| crystal | space group | functional | result |
|---|---|---|---|
| Mg2PtZn | I-4m2 | r2SCAN | R at λ = 450 nm 56 %; R at λ = 550 nm 63 %; R at λ = 633 nm 65 %; R at λ = 650 nm 65 % |
| Sr2NbO3N | Cmcm | r2SCAN | magnitude of the Nb quadrupole coupling constant 16.8 MHz; highest nuclear quadrupole resonance frequency of niobium 2.80 MHz; V_zz(N) -3.37 ×10²¹ V/m²; η_Q(N) 0.07; magnitude of the N quadrupole coupling constant 1.66 MHz; highest nuclear quadrupole resonance frequency of nitrogen 1.28 MHz |
| Bi3HfTi3 | No. 148 | r2SCAN | NN Ti–Ti separation 2.80 Å; Ti–Bi nearest-neighbor distance 2.87 Å; Hf–Bi nearest-neighbor distance 3.01 Å |
| CeCl6Mn | No. 12 | HSE06 | maximum absolute local magnetic moment on Mn (atomic-sphere integration) 4.47 μ_B |
| BaFSe2Y | No. 123 | r2SCAN + spin-orbit coupling | energy separation of the spin-split valence bands 0.00 meV; spin-splitting coefficient α_VB 0.00 eV Å; CB spin splitting 0.00 meV; spin-splitting coefficient α_CB 0.00 eV Å |
| BiCoLa4Sb | No. 63 | r2SCAN+rVV10 | wavelength at the reflectance minimum 510 nm; reflectance at the local minimum of the reflection spectrum 38 % |
| Ba2GdO6Ta | No. 225 | r2SCAN | magnetization M 0.70 μ_B/atom |
| Pt3Y2Zn5 | No. 36 | r2SCAN | ω_p 3.27 eV; rms electron group velocity at E_F 4.29 ×10⁵ m/s; resistivity–mean free path product (ρλ) 21.2 ×10⁻¹⁶ Ω m²; minimum unscreened plasma frequency 1.93 eV; highest plasma frequency ω_p in any direction 4.54 eV; product of bulk resistivity and mean free path (ρ_0λ) along the optimal axis 11.4 ×10⁻¹⁶ Ω m² |